crystal; symmetry; case; functional; remark; result
bare TiN(100) slab; -; "reaction Zr(NMe2)4 → C8H23N4Zr* + H* (by C-H scission, with the H going to the surface's N; Zr(NMe2)4 = tetrakis(dimethylamido)zirconium), 1.16 nm² supercell"; optB88-vdW//r2SCAN+rVV10; r2SCAN+rVV10 missed its lab check on barriers; "activation energy from the adsorbed state 1.42 eV; apparent activation energy relative to the separated reactants -1.54 eV"
ClF3 adsorbed on hydroxylated hexagonal La2O3(0001), with 10.0 OH per nm²; -; coverage 0.83 per nm², reacted: split into F2Cl (on La) and F (on La), 1 Cl-F bond opened; RPBE-D3//r2SCAN+rVV10; "not checked against measurements; one of several forms of this termination; the surface is metastable, as it has a lower form; other products may be lower"; adsorption energy of the reacted state relative to the gas-phase molecule (negative if exothermic) -4.31 eV
anatase TiO2 with 4 Ge for Ti in 8 formula units; -; one quasi-random cell, stress-free, space group P2221, the ideal anatase cell's axes a ≤ b, single domain at 0 K and fixed strain; LDA; the same calculation in r2SCAN+rVV10 missed its lab check; "lowest principal static dielectric constant 14.2; middle principal value of the diagonalised static permittivity tensor 20.8; largest principal component of the total (electronic + ionic) static dielectric tensor 22.4"
amorphous TiO2 surface with an OH density of 4.1 nm⁻²; -; "reaction O-H* + Ru(tmm)(CO)3 → O-Ru(CO)3(tmm·H)* (Ru(tmm)(CO)3 = tricarbonyl(trimethylenemethane)ruthenium) at a full inhibitor layer of acetylacetone (enol) (bound by Hacac + OH* → C5H7O2* + H2O; 2.0 per nm²), 1.46 nm² supercell"; rev-vdW-DF2//r2SCAN+rVV10; "not checked against measurements; one patch of a glass that a learned potential made"; ΔEr for forming the adsorbed products from the non-interacting reactants -0.07 eV
V_GaH_3 near the interface of amorphous Al2O3 on amorphous InGa3Zn2O8; -; within non-crystalline InGa3Zn2O8, 2.2 Å from interface no. 1; HSE06; "one site in one model; a metastable level; the glass itself may hold the carrier; includes a wider rearrangement of the stack; this method missed its lab check"; thermodynamic transition level ε(+1/0) relative to the valence band maximum of amorphous InGa3Zn2O8 0.55 eV
polar orthorhombic HfO2 (space group 29) with cation-site Sr at 3.12% and compensating O vacancies on 1.56% of the O sublattice; -; (111) film biaxially strained by -1%, one Hf31SrO63 SQS, P reversal in 32 f.u., lowest path found, path unconstrained; r2SCAN; not checked against measurements; energy barrier for polarization reversal 38.2 meV per formula unit
wz-AlN:Mg,Si with 16.7% Mg and 16.7% Si as percentages of all cation sites; -; (0001) epitaxial film, +3% biaxial strain, alloy modeled by one Al32Mg8Si8N48 SQS; r2SCAN+rVV10; -; "average Born effective charge of N perpendicular to the c axis -2.53 e; mean c-axis Born effective charge of N -2.69 e"
SiHCl* → SiH* + Cl* on the Si-terminated C54-TiSi2(111) surface; -; -; r2SCAN+rVV10//rev-vdW-DF2; not checked against measurements; ΔEr (each adsorbed species calculated separately) 0.23 eV
cubic TiC; Fm-3m; random substitution of carbon by hydrogen, 12% of C sites, equivalent to 5.8 per 100 total lattice sites; PBEsol; -; "minimum H–H nearest-neighbor distance 2.90 Å; shortest H–C distance 2.90 Å; shortest H–Ti distance 2.05 Å; minimum C–C nearest-neighbor distance 2.98 Å; shortest C–Ti distance 2.02 Å; minimum Ti–Ti nearest-neighbor distance 2.86 Å"
GaAs; -; Cl atom occupying an As lattice site, lowest-energy configuration for each charge state; HSE06; -; "(+2/0) transition level above the valence band 1.10 eV; pressure coefficient of ε(+2/0) − EV -34 meV/GPa; pressure coefficient of the (+2/0) transition level relative to the conduction band, as depth below the CBM 151 meV/GPa"
gas-phase dissociative electron attachment e⁻ + GeMe3(O2CH) → GeMe3 + O2CH⁻; -; -; B2GP-PLYP-D3(BJ)//ωB97X-D3(BJ); not checked against measurements; Eth (thermochemical, 0 K) 1.14 eV
SiCl3N(CH3)2* → SiCl2N(CH3)2* + Cl* step on the Si-terminated PtSi(011) slab (axes b < a < c); -; -; optB88-vdW//rev-vdW-DF2; not checked against measurements; ΔEr (each adsorbed species calculated separately) -1.42 eV
gas-phase dissociative ionization e⁻ + AlMe(OH) → Al(OH)⁺ + CH3 + 2 e⁻; -; -; B2GP-PLYP-D3(BJ)//ωB97X-D3(BJ); not checked against measurements; Eth (thermochemical, 0 K) 10.25 eV
clean W(110); -; "bis(ethylcyclopentadienyl)ruthenium adsorbed on a full inhibitor layer of butanal (bound by butanal → C4H7O* + ½ H2; 4.0 per nm²), 1.48 nm² supercell"; rev-vdW-DF2//r2SCAN+rVV10; not checked against measurements; molecular adsorption energy, E(surface + molecule) − E(surface) − E(molecule) -0.57 eV
amorphous HfO2 surface with an OH density of 6.7 nm⁻²; -; "tetrakis(tert-butoxo)hafnium adsorbed on a full inhibitor layer of butanethiol (bound by BuSH + OH* → C4H9S* + H2O; 3.3 per nm²), less one molecule per cell,, 10 Pa gas pressure, 1.19 nm² cell"; transition-state theory on ωB97M-V//r2SCAN+rVV10; "not checked against measurements; crowded by its periodic images; one patch of a glass that a learned potential made; with estimated vibrations"; log10 of the equilibrium fractional coverage by the intact molecule at 250 °C, ignoring reactions -5.9
amorphous In-Ga-Zn-O (In:Ga:Zn = 2:1:1); -; "Zn atom (bonded to 4 O; 3.34 Å from the defect) at an O vacancy (charge +2; the missing O was bonded to 1 In and 2 Ga; nearest metals In at 2.0 Å, Ga at 2.6 Å, Ga at 2.7 Å, Zn at 3.1 Å and Zn at 3.3 Å)"; LAK on r2SCAN geometries; "such values missed their lab check; a learned potential made the glass"; C_Q(⁶⁷Zn) -33.4 MHz